Within r2SCAN+rVV10, the B2 TbMg(110)/post-perovskite CaPtO3(110) interface is found to have a shortest nearest-neighbor distance across the interface of 1.95 Å and a potential step due to the interface dipole of -1.71 eV.

Within r2SCAN+rVV10, the hexagonal MgB2(0001)/tetragonal Cu2HgSiTe4(103) interface is found to have a shortest nearest-neighbor distance across the interface of 2.16 Å and a potential step due to the interface dipole of 1.49 eV.

the bcc W(110)/orthorhombic InBr(010) interface, coincidence cell 2 was studied in r2SCAN+rVV10, where its shortest nearest-neighbor distance across the interface equals 2.86 Å and its potential step due to the interface dipole equals 1.44 eV.

Within r2SCAN+rVV10, P4/mbm V3B2(100) on Pm-3m SrTiO3(110) is found to have a shortest nearest-neighbor distance across the interface of 1.93 Å and a potential step due to the interface dipole of -0.253 eV.

Within r2SCAN+rVV10, the bcc Ta(111)/rhombohedral CaGa2As2(10-14) interface is found to have a shortest nearest-neighbor distance across the interface of 2.57 Å and a potential step due to the interface dipole of 0.308 eV.

Within r2SCAN+rVV10, the fcc Pt(111)/orthorhombic LiC(101) interface is found to have a shortest nearest-neighbor distance across the interface of 1.92 Å and a potential step due to the interface dipole of 2.80 eV.

Within r2SCAN+rVV10, the fcc Pd(100)/trigonal La2O3(0001) interface, coincidence cell 3 is found to have a shortest nearest-neighbor distance across the interface of 2.04 Å and a potential step due to the interface dipole of 0.931 eV.

Within r2SCAN+rVV10, the C15 NdPt2(111)/trigonal ZrSe2(0001) interface is found to have a shortest nearest-neighbor distance across the interface of 2.47 Å and a potential step due to the interface dipole of -2.34 eV.

the hexagonal BaAg5(0001)/trigonal SrGeTeO6(0001) interface was studied in r2SCAN+rVV10, where its shortest nearest-neighbor distance across the interface equals 2.58 Å.

the δ-Ni2Si(101)/trigonal CaCd2P2(0001) interface was studied in r2SCAN+rVV10, where its shortest nearest-neighbor distance across the interface equals 2.21 Å and its potential step due to the interface dipole equals 1.33 eV.

the hexagonal TaSi2(10-10)/cubic AlAs(110) interface was studied in r2SCAN+rVV10, where its shortest nearest-neighbor distance across the interface equals 2.46 Å and its potential step due to the interface dipole equals -0.934 eV.

the rhombohedral LiCoO2(10-14)/perovskite KMgH3(100) interface was studied in r2SCAN+rVV10, where its shortest nearest-neighbor distance across the interface equals 1.59 Å.

Im-3m Ta(111) on P-3m1 La2O2Se(0001) was studied in r2SCAN+rVV10, where its shortest nearest-neighbor distance across the interface equals 2.02 Å and its potential step due to the interface dipole equals 1.65 eV.

Within r2SCAN+rVV10, the tetragonal CoPt(101)/monoclinic Y2SiO5(11-1) interface is found to have a shortest nearest-neighbor distance across the interface of 1.88 Å and a potential step due to the interface dipole of 1.49 eV.

Within r2SCAN+rVV10, P43212 ZnP2(001) on Fd-3m Si(100) is found to have a shortest nearest-neighbor distance across the interface of 2.26 Å and a potential step due to the interface dipole of -0.392 eV.

Within r2SCAN+rVV10, the hexagonal VB2(10-11)/hexagonal Si3N4(10-10) interface is found to have a shortest nearest-neighbor distance across the interface of 1.54 Å and a potential step due to the interface dipole of -0.681 eV.

Fm-3m Rh(100) on I41/a SrWO4(001) was studied in r2SCAN+rVV10, where its shortest nearest-neighbor distance across the interface equals 2.04 Å and its potential step due to the interface dipole equals 0.867 eV.

P42/mnm MoO2(101) on R-3 CaPdF6(01-12) was studied in r2SCAN+rVV10, where its shortest nearest-neighbor distance across the interface equals 1.85 Å and its potential step due to the interface dipole equals -3.57 eV.

Within r2SCAN+rVV10, Pnma PdGe(011) on P63/mmc InSe(0001) is found to have a shortest nearest-neighbor distance across the interface of 2.78 Å and a potential step due to the interface dipole of 0.249 eV.

Within r2SCAN+rVV10, the fcc Pt(110)/rhombohedral NaInSe2(10-14) interface is found to have a shortest nearest-neighbor distance across the interface of 2.45 Å and a potential step due to the interface dipole of 1.52 eV.

Within r2SCAN+rVV10, Fm-3m Cu(110) on Pnma SrV2O6(001) is found to have a shortest nearest-neighbor distance across the interface of 2.00 Å and a potential step due to the interface dipole of 0.00969 eV.

the trigonal Ni2In3(0001)/rhombohedral LaAlO3(01-12) interface was studied in r2SCAN+rVV10, where its shortest nearest-neighbor distance across the interface equals 2.06 Å.

the monoclinic NbTe2(10-1)/orthorhombic Y3TaO7(010) interface, coincidence cell 2 was studied in r2SCAN+rVV10, where its shortest nearest-neighbor distance across the interface equals 1.88 Å and its potential step due to the interface dipole equals 0.898 eV.

the delafossite PtCoO2(0001)/ferroelectric orthorhombic ZrO2(110) interface, coincidence cell 2 was studied in r2SCAN+rVV10, where its shortest nearest-neighbor distance across the interface equals 2.03 Å and its potential step due to the interface dipole equals 1.17 eV.